(0001) surface of fluorinated α-Al2O3, 15.3 F atoms/nm², reaction AlH* + F* + H2(g) → AlH2* + HF(g) at a top Al atom (originally bonded to 3 O and 3 F), surface unit cell of 1.37 nm² by RPBE//r2SCAN+rVV10 (remark: not checked against measurements) -> ΔE of ligand uptake 1.70 eV
NiCl2 (10-14), reaction Ni* + Cl* + HCOOH(g) → Ni(HCOO)* + HCl(g) at a top Ni atom (originally bonded to 5 Cl), surface unit cell of 1.44 nm² by r2SCAN+rVV10 (remark: not checked against measurements) -> ΔE of ligand uptake 0.37 eV
β-ZrF4(100) with one extra ZrF4 unit, reaction Zr* + F* + Si(CH3)3(OCH3)(g) → Zr(OCH3)* + SiF(CH3)3(g) at the added Zr atom (originally bonded to 6 F), surface unit cell of 1.54 nm² by r2SCAN+rVV10 (remark: not checked against measurements; a state may be metastable) -> ΔE of ligand uptake -0.51 eV
fivefold site of GaF3(01-12), reaction Ga* + F* + H(Me2amd)(g) → Ga(Me2amd)* + HF(g) (Me2amd = N,N'-dimethylacetamidinate) at a top Ga atom (originally bonded to 5 F), surface unit cell of 2.01 nm² by r2SCAN+rVV10 (remark: not checked against measurements) -> ΔE of ligand uptake -1.57 eV
α-AlF3(11-20) surface, reaction Al(CH3)2* + F* + Al(CH3)3(g) → Al(CH3)3* + AlF(CH3)2(g) at a top Al atom (originally bonded to 5 F), surface unit cell of 1.39 nm² by HSE06-D3(BJ)//r2SCAN+rVV10 (remark: not checked against measurements; a state may be metastable; includes a rearrangement of the surface) -> ΔE of ligand uptake 0.43 eV
fluorinated β-Ga2O3(010), with 11.6 F per nm², reaction GaI2* + F* + HI(g) → GaI3* + HF(g) at a top Ga atom (originally bonded to 3 F and 2 O), 1.37 nm² cell by rev-vdW-DF2//r2SCAN+rVV10 (remark: not checked against measurements; a state may be metastable; the surface is metastable, as it has a lower form) -> ΔE of ligand uptake -0.39 eV
adsorbate-free amorphous HfO2, reaction Hf(CH3COO)3* + CH3COOH(g) → Hf(CH3COO)4* + H* (on O) at a top Hf atom (originally bonded to 5 O), surface unit cell of 1.19 nm² by HSE06-D3(BJ)//r2SCAN+rVV10 (remark: not checked against measurements; a state may be metastable; crowded by its periodic images; one patch of a glass that a learned potential made) -> ΔE of ligand uptake -1.20 eV
exposed (100) plane of delta-phase ZnCl2, reaction Zn* + Cl* + HNMe2(g) → Zn(NMe2)* + HCl(g) at a top Zn atom (originally bonded to 4 Cl), surface unit cell of 1.82 nm² by ωB97M-V//r2SCAN+rVV10 (remark: not checked against measurements) -> ΔE of ligand uptake 0.60 eV
adsorbate-free anatase TiO2(101), reaction Ti(OCH3)* + CH3OH(g) → Ti(OCH3)2* + H* (on O) at a top Ti atom (originally bonded to 5 O), surface unit cell of 1.55 nm² by r2SCAN+rVV10 (remark: not checked against measurements) -> ΔE of ligand uptake -1.32 eV
non-crystalline HfF4, reaction Hf* + F* + Si(CH3)3(OCH3)(g) → Hf(OCH3)* + SiF(CH3)3(g) at a top Hf atom (originally bonded to 6 F), surface unit cell of 1.39 nm² by RPBE//r2SCAN+rVV10 (remark: not checked against measurements; one site of one small amorphous model) -> ΔE of ligand uptake -0.37 eV
F-terminated wurtzite ZnO(10-10) with 11.9 F/nm², reaction ZnBr* + F* + HBr(g) → ZnBr2* + HF(g) at a top Zn atom (originally bonded to 4 F and 1 O), surface unit cell of 1.34 nm² by RPBE//r2SCAN+rVV10 (remark: not checked against measurements; a state may be metastable; the surface is metastable, as it has a lower form) -> ΔE of ligand uptake -0.36 eV
(100) face of β-ZrF4, reaction ZrI* + F* + SiI4(g) → ZrI2* + SiFI3(g) at a top Zr atom (originally bonded to 6 F), surface unit cell of 1.54 nm² by rev-vdW-DF2//r2SCAN+rVV10 (remark: not checked against measurements) -> ΔE of ligand uptake 0.04 eV
ScF3(100) at its fivefold site, reaction Sc* + PMe3(g) → Sc(PMe3)* at a top Sc atom (originally bonded to 5 F), 1.62 nm² cell by ωB97M-V//r2SCAN+rVV10 (remark: not checked against measurements) -> ΔE of ligand uptake -1.67 eV
bare bixbyite Y2O3(111), reaction YCl3* + pyridine(g) → YCl3(py)* (py = pyridine) at a top Y atom (originally bonded to 5 O), 1.94 nm² cell by r2SCAN+rVV10 (remark: not checked against measurements; a state may be metastable) -> ΔE of ligand uptake -0.04 eV
CuCl2 (001), reaction Cu* + en(g) → Cu(en)* (en = ethylenediamine) at a top Cu atom (originally bonded to 4 Cl), surface unit cell of 1.67 nm² by HSE06-D3(BJ)//r2SCAN+rVV10 (remark: not checked against measurements; a lower magnetic state may exist; its electronic state is in doubt) -> ΔE of ligand uptake -0.89 eV
MgCl2 (10-14), reaction Mg* + Cl* + CH3OH(g) → Mg(OCH3)* + HCl(g) at a top Mg atom (originally bonded to 5 Cl), surface unit cell of 1.56 nm² by HSE06-D3(BJ)//r2SCAN+rVV10 (remark: not checked against measurements) -> ΔE of ligand uptake 0.32 eV